Computed values

a peroxide-type STH defect (q = +2) in a-InGaZnO$_4$ (low density, 4.75 g cm⁻³) (within a few Å of a VBM O site, initial bond lengths: O–Zn 1.87 Å, O–In 2.08 and 2.10 Å) was studied in HSE (remark: a learned potential made the glass; not checked against measurements, and a related check on crystals missed; one site in one model), where its (2+/0) CTL below the CBM equals 1.86 eV and its (2+/0) CTL above the VBM equals 0.83 eV.

Within HISS, interstitial H near the interface of Si3N4 on the polar faces of GaN (1.8 Å into the amorphous Si3N4 from interface 2, the N face, (000-1), of GaN against Si3N4, bonded to 1 N at charge +1, bonded to 1 Si at charge -1, Fermi level at the VBM of GaN, against H2 molecules) (remark: one site in one model; its depth differs with its charge; not checked against measurements) is found to have a defect formation energy in charge state -1 of 3.60 eV.

Within ωB97M-V//ωB97X-D3(BJ), gaseous Sn(NEtMe)4 (name: tetrakis(ethylmethylamido)tin) is found to have a N 2p contribution to the hole orbital after ionisation without geometry relaxation of 77 %, a H 1s contribution to the hole orbital after ionisation without geometry relaxation of 14 %, a C 2p contribution to the hole orbital after ionisation without geometry relaxation of 6 % and a r$_{rms}$ (ionized orbital, vertical ionization) of 2.0 Å.

Within r²SCAN, Mg migration by the vacancy mechanism in wurtzite ZnO (space group P63mc) (path: the lowest for long-range travel within one plane, on Zn's site, paired with a vacancy of Zn, charge -2) (remark: not checked against measurements) is found to have a migration energy of 1.01 eV.

Within scalar-relativistic MP2, the isolated neutral Cr–Ta diatomic system (b = 0 trajectory on the lowest electronic state found, as a function of relative translational energy) (remark: not checked against measurements; lacks spin-orbit coupling, which matters here; far from CCSD(T), as second order isn't enough) is found to have an apsis of the collision at 30 eV of 1.211 Å.

Within ωB97M-V//ωB97X-D3(BJ), the gas-phase dissociative ionization e⁻ + SnHMe → SnH + CH3⁺ + 2 e⁻ (remark: not checked against measurements) is found to have a thermodynamic energy threshold E$_{thr}$ at 0 K of 12.04 eV.

Within rev-vdW-DF2//r2SCAN+rVV10, the reaction O-Zr(C5H5)(NMe2)2* + H → O-Zr(C5H5)(NMe2)(NMeCH2)* + H2 (hydrogen abstraction by a radical; following O-H* + ZrCp(NMe2)3 → O-Zr(C5H5)(NMe2)2* + HNMe2; the grafted Zr is bonded to one O of the surface) on α-cristobalite SiO$_2$(101) with a single-silanol density of 4.9 nm⁻² (periodic cell with a 1.63 nm² cross section) (remark: not checked against measurements) is found to have an E$_a$ (from the adsorbed state) of -0.03 eV, a transition-state energy relative to the separated reactants of -0.14 eV, an activation barrier for the reverse reaction, starting from the adsorbed products of 0.76 eV and an overall E$_a$ (max. rise from any state to a later state, incl. desorption) of 0.05 eV.

Within GGA-PBEsol, nonstoichiometric perovskite SrTiO$_3$ missing 1 Sr and 1 O per 8-formula-unit supercell (minimum-energy arrangement among those tried, cell and ions relaxed to zero stress, Cm, pseudocubic directions a ≤ b ≤ c, single-domain state, fixed cell, 0 K) (remark: the same calculation in r2SCAN+rVV10 missed its lab check; functionals disagree on whether it's polar; the cell is polar, so this may be a frozen ferroelectric's response; omits the quantum motion that keeps real SrTiO3 non-polar) is found to have a min. principal dielectric constant (static) of 66.1, a principal static dielectric constant ε$_2$ (ε$_1$ ≤ ε$_2$ ≤ ε$_3$) of 94.9 and a static dielectric constant ε$_s$ (largest principal component) of 243.

SiH$_2$Cl$_2$ on GaN(0001), top Ga atoms three-quarters NH$_2$-terminated and one-quarter NH$_3$-terminated (adsorbed as the whole molecule, 0.95 per square nanometre) was studied in rev-vdW-DF2//r2SCAN+rVV10 (remark: not checked against measurements; the slab has an unscreened polarization field), where its binding energy to the surface (negative if bound) equals -0.32 eV.

Within transition-state theory on r2SCAN+rVV10, the reaction Mo(cht)(CO)3 → C10H7MoO3* + H* (by C-H scission, with the H going to the surface's N; Mo(cht)(CO)3 = tricarbonyl(cycloheptatriene)molybdenum) on clean (100)-oriented TiN surface (supercell area 1.16 nm², p$_{gas}$ = 10 Pa) (remark: this method missed its lab check on sticking probabilities; the adsorbed molecule has a nearly broken bond; the product can fall back, so it assumes a further step that takes 1 s; with estimated vibrations) is found to have a log₁₀ of the net reaction rate per surface site (s⁻¹) at 150 °C, side reactions ignored of -17.2, a log₁₀ of the net reaction rate per surface site (s⁻¹) at 250 °C, side reactions ignored of -13.9, a log₁₀ of the net reaction rate per surface site (s⁻¹) at 350 °C, side reactions ignored of -11.6 and a log₁₀ of the net reaction rate per surface site (s⁻¹) at 450 °C, side reactions ignored of -10.0.

an intermediate of the gas-phase ligand exchange Cu(hfac)(vtms) + AlH3 → CuH(vtms) + AlH2(hfac) (singlet, with both the old and the new bonds; hfac: hexafluoroacetylacetonate, vtms: vinyltrimethylsilane, SiC5H12) was studied in PW6B95-D3(BJ)//ωB97X-D3(BJ) (remark: not checked against measurements), where its ΔH_298 with respect to the isolated reactants equals -146.9 kJ mol⁻¹.

Within rev-vdW-DF2//r2SCAN+rVV10, the etch step *ReCl4 + *Cl → ReCl5(g) (the Re is an adatom, and takes Cl from the terrace) on Re(0001) with 3.8 Cl/nm² on the terrace (lateral cell area of 1.05 nm²) (remark: not checked against measurements; a higher saddle may lie on the way) is found to have an energy barrier of 0.60 eV and a reverse activation barrier relative to the adsorbed products of 0.20 eV.

an O vacancy near the HfO$_2$/SiO$_2$/Si$_{0.75}$Ge$_{0.25}$(001) interface (Si$_{0.75}$Ge$_{0.25}$ strained to Si) (0.3 Å into the Si0.75Ge0.25 from interface 1, the upper (001) face of Si0.75Ge0.25 against SiO2, total charge 0, reaction: Si-Si + H2O → Si-OH + H-Si) was studied in RPBE + transition-state theory with a kT/h prefactor (remark: one path at one site in one model; not checked against measurements), where its decadic logarithm of the forward rate constant in 1/s, corrected for zero-point energy, at 125 °C equals -23.9, its decadic logarithm of the forward rate constant in 1/s, corrected for zero-point energy, at 400 °C equals -8.6, its zero-point-corrected log10 of the reverse reaction rate in s⁻¹ at 125 °C equals -4.8 and its zero-point-corrected log10 of the reverse reaction rate in s⁻¹ at 400 °C equals 2.7.

Within PBEsol + a wind-force scattering model, a single Mo self-diffusion hop by the vacancy mechanism in Al$_8$Mo$_3$ (space group C2/m, No. 12) (jump between crystallographically equivalent 4i Mo sites 3.63 Å apart, Δr = (0, -1, 0) in direct coordinates, unit cell with beta = 101 deg) (remark: the same calculation in r2SCAN missed its lab check; the scattering model may not suit this case; may be far off, as the crystal has few carriers; the calculated sign isn't robust; its sign is often wrong in transition metals) is found to have a K (= Z*$_w$·ρ, j ∥ jump direction, negative along the electron flow) of 464 μΩ cm.

Within rev-vdW-DF2, the reaction SiHN(C(CH3)(NCH(CH3)2))(CH(CH3)2)* → iPr-amd* + SiH* on Ni-terminated δ-Ni2Si(100) (axes b < a < c) (iPr-amd: N,N'-diisopropylacetamidinate) (remark: not checked against measurements) is found to have an energy change of the surface reaction, each species adsorbed on its own of 0.12 eV.

The platinum-oxygen pair ($\mathrm{Pt_{Si}}$–$\mathrm{O_{i}}$) in Si-I (charge +1, spin 1/2, about Cs symmetry, nucleus: Pt with 4 Si at 2.33 to 2.37 Å, part of the defect and with the most spin) was studied in PBEsol on HSE06 geometries (remark: transition-metal guests' couplings missed their lab check; probably depends on the cell's size; the orbital term is left out, and may be large), where its b(¹⁹⁵Pt) (A$_∥$ = a$_{iso}$ + 2b) equals 127 MHz.